DFT results

Task: estimate the r2SCAN+rVV10 on rescaled rev-vdW-DF2 geometries result for Cu in place of one Si atom 0.6 Å below the Si-terminated hexagonal MoSi2(10-11) surface (remark: the same calculation in rev-vdW-DF2 missed its lab check on pure metals).
Answer: substitution energy E_sub (Cu on the Si site, elemental solid reference states) 0.99 eV and E_segr from a like site at 4.5 Å depth to this site (negative if exothermic) -0.19 eV

Q: What does RPBE on rescaled rev-vdW-DF2 geometries give for the NbSi2(10-12) slab with one Mg atom substituted at the Nb site 4.1 Å below its Si-terminated surface (remark: the same calculation in rev-vdW-DF2 missed its lab check on pure metals)?
A: The substitution energy E_sub (Mg on the Nb site, elemental solid reference states) is 2.87 eV.

Task: estimate the BEEF-vdW on rescaled rev-vdW-DF2 geometries result for a single F-for-Si substitution 2.5 Å under the mixed Ni–Si termination of NiSi(111) (axes b < a < c) (remark: the same calculation in rev-vdW-DF2 missed its lab check on pure metals).
Answer: incorporation energy of F in place of Si (F supplied by gaseous HF minus ½ H2, displaced atom going to crystalline Si) 2.71 eV and E_segr from a like site at 4.9 Å depth to this site (negative if exothermic) 0.10 eV

Task: estimate the BEEF-vdW on rescaled rev-vdW-DF2 geometries result for the TaSi2(10-12) slab with one Ru atom substituted at the Ta site 3.3 Å below its Si-terminated surface (remark: the same calculation in rev-vdW-DF2 missed its lab check on pure metals).
Answer: substitution energy E_sub (Ru on the Ta site, elemental solid reference states) 0.39 eV and E_segr from a like site at 4.2 Å depth to this site (negative if exothermic) -0.26 eV

Q: What does PBEsol on r2SCAN geometries give for substitutional Au on the Ru site in amorphous Ru37Ta37N26 (mean over sites) (remark: not checked against measurements; a learned potential made the glass; only 2 sites gave a value)?
A: The E_sub with μ_Au and μ_Ru set to the bulk elements is 0.52 eV.

Task: estimate the r2SCAN+rVV10 on rescaled rev-vdW-DF2 geometries result for a substitutional Pt impurity at a lattice site 3.0 Å beneath the (100) surface of Mo (remark: the same calculation in rev-vdW-DF2 missed its lab check on pure metals).
Answer: substitution energy E_sub (Pt on the Mo site, elemental solid reference states) 0.45 eV and E_segr from a like site at 4.6 Å depth to this site (negative if exothermic) 0.29 eV

Task: estimate the rev-vdW-DF2 result for the As_Si defect 2.6 Å beneath the Si/Ti-terminated (0001) surface of Ti5Si3 (remark: this method missed its lab check on pure metals).
Answer: substitution energy of As for Si (As referenced to gas-phase AsH3 minus 3/2 H2, Si to solid Si) -1.25 eV and E_segr from a like site at 5.1 Å depth to this site (negative if exothermic) 0.02 eV

Q: What does rev-vdW-DF2 give for a substitutional In impurity at a lattice site 2.2 Å beneath the (111) surface of Rh (remark: this method missed its lab check on pure metals)?
A: The substitution energy of In for Rh (In referenced to gas-phase InH3 minus 3/2 H2, Rh to solid Rh) is -2.36 eV and the E_segr from a like site at 4.3 Å depth to this site (negative if exothermic) is -0.22 eV.

Q: What does RPBE on rescaled rev-vdW-DF2 geometries give for the IrSi(011) slab with one W atom substituted at the Ir site 0.6 Å below its Si-terminated surface (axes b < a < c) (remark: the same calculation in rev-vdW-DF2 missed its lab check on pure metals)?
A: The substitution energy E_sub (W on the Ir site, elemental solid reference states) is 2.15 eV and the E_segr from a like site at 3.5 Å depth to this site (negative if exothermic) is 0.47 eV.

Task: estimate the r2SCAN+rVV10 on rescaled rev-vdW-DF2 geometries result for Zn in place of one Si atom 4.2 Å below the Si-terminated MnP-type RhSi(011) surface (axes b < a < c) (remark: the same calculation in rev-vdW-DF2 missed its lab check on pure metals).
Answer: substitution energy E_sub (Zn on the Si site, elemental solid reference states) 1.55 eV

Q: What does BEEF-vdW on rescaled rev-vdW-DF2 geometries give for Nb in place of one Al atom 5.8 Å below the Al-terminated RuAl(100) surface (remark: the same calculation in rev-vdW-DF2 missed its lab check on pure metals)?
A: The substitution energy E_sub (Nb on the Al site, elemental solid reference states) is -0.13 eV.

Q: What does rev-vdW-DF2 give for substitutional P at a lattice site 1.9 Å below the ferromagnetic Co(0001) surface (remark: this method missed its lab check on pure metals)?
A: The substitution energy ΔE_sub (P source: PH3 gas minus 3/2 H2, Co sink: bulk ferromagnetic Co) is -0.69 eV and the E_segr from a like site at 4.0 Å depth to this site (negative if exothermic) is 0.19 eV.

Task: estimate the r2SCAN+rVV10 on rescaled rev-vdW-DF2 geometries result for Si-terminated C49-TiSi2(021) with one Ti atom 1.3 Å below the surface replaced by Al (axes a < c < b, Al relaxes off the site) (remark: the same calculation in rev-vdW-DF2 missed its lab check on pure metals; the real surface would probably be partly covered by its own adatoms).
Answer: substitution energy E_sub (Al on the Ti site, elemental solid reference states) 2.48 eV

Task: estimate the RPBE on rescaled rev-vdW-DF2 geometries result for Al in place of one Cu atom 1.0 Å below the Al-terminated θ-CuAl2(001) surface (remark: the same calculation in rev-vdW-DF2 missed its lab check on pure metals; run without spin, though it may be magnetic).
Answer: substitution energy E_sub (Al on the Cu site, elemental solid reference states) 0.66 eV and E_segr from a like site at 3.5 Å depth to this site (negative if exothermic) -0.17 eV

Task: estimate the rev-vdW-DF2 result for substitutional Ga at a lattice site 3.9 Å below the stepped Ru(10-15) surface (remark: this method missed its lab check on pure metals).
Answer: substitution energy of Ga for Ru (Ga referenced to gas-phase GaH3 minus 3/2 H2, Ru to solid Ru) -1.56 eV

Q: What does RPBE on rescaled rev-vdW-DF2 geometries give for Sn substituting for one Al atom in the top layer of Al/Ir-terminated IrAl(110) (remark: the same calculation in rev-vdW-DF2 missed its lab check on pure metals)?
A: The ΔE_sub for host + α-Sn(s) → Sn-substituted host + Al(s) is 0.25 eV and the E_segr from a like site at 4.4 Å depth to this site (negative if exothermic) is -2.65 eV.

Q: What does BEEF-vdW on rescaled rev-vdW-DF2 geometries give for Cl substituting for one Co atom in the top layer of Co/Si-terminated CoSi2(110) (Cl relaxes off the site) (remark: the same calculation in rev-vdW-DF2 missed its lab check on pure metals)?
A: The ΔE_sub for μ(Cl) = E(HCl gas) − ½ E(H2 gas) and μ(Co) = E(FM solid Co) is 0.25 eV and the E_segr from a like site at 3.8 Å depth to this site (negative if exothermic) is -3.79 eV.

Task: estimate the RPBE on rescaled rev-vdW-DF2 geometries result for Ga substituting for one Ir atom in the first layer of the Ir(100) surface (remark: the same calculation in rev-vdW-DF2 missed its lab check on pure metals; the real surface reconstructs, unlike this one).
Answer: substitution energy of Ga for Ir (Ga referenced to gas-phase GaH3 minus 3/2 H2, Ir to solid Ir) -2.46 eV and E_segr from a like site at 3.8 Å depth to this site (negative if exothermic) -1.07 eV

Task: estimate the rev-vdW-DF2 result for Ag in place of one Al atom 2.5 Å below the Al/Sc-terminated Al3Sc(111) surface (remark: this method missed its lab check on pure metals).
Answer: substitution energy E_sub (Ag on the Al site, elemental solid reference states) 0.45 eV and E_segr from a like site at 4.9 Å depth to this site (negative if exothermic) 0.16 eV

Q: What does RPBE on rescaled rev-vdW-DF2 geometries give for a substitutional As impurity at a lattice site 3.7 Å beneath the (110) surface of Cu (remark: the same calculation in rev-vdW-DF2 missed its lab check on pure metals)?
A: The substitution energy of As for Cu (As referenced to gas-phase AsH3 minus 3/2 H2, Cu to solid Cu) is -0.07 eV.

Task: estimate the RPBE on rescaled rev-vdW-DF2 geometries result for W in place of one Si atom in the top plane of the Si-terminated ZrSi2(021) surface (axes c < a < b) (remark: the same calculation in rev-vdW-DF2 missed its lab check on pure metals).
Answer: substitution energy E_sub (W on the Si site, elemental solid reference states) 3.35 eV and E_segr from a like site at 5.6 Å depth to this site (negative if exothermic) 0.93 eV

Q: What does r2SCAN+rVV10 on rescaled rev-vdW-DF2 geometries give for Si in place of one Ni atom 3.8 Å below the Si-terminated NiSi2(111) surface (remark: the same calculation in rev-vdW-DF2 missed its lab check on pure metals)?
A: The reaction energy for substituting Si for Ni, consuming solid Si and forming ferromagnetic solid Ni is 3.48 eV.

Q: What does RPBE on rescaled rev-vdW-DF2 geometries give for a substitutional Hf impurity at a lattice site 2.2 Å beneath the (0001) surface of Ti (remark: the same calculation in rev-vdW-DF2 missed its lab check on pure metals; magnetic, but relaxed without spin)?
A: The substitution energy E_sub (Hf on the Ti site, elemental solid reference states) is 0.19 eV.

Q: What does rev-vdW-DF2 give for the As_Al defect 4.2 Å beneath the Al/Ni-terminated (110) surface of NiAl (remark: this method missed its lab check on pure metals)?
A: The substitution energy of As for Al (As referenced to gas-phase AsH3 minus 3/2 H2, Al to solid Al) is 0.88 eV.